Simulation summary

formula & space group & method & net magnetic moment μ [μ_B/atom] \\
\hline
Al2BiO6Ru & R3 & PBE & 0.1 \\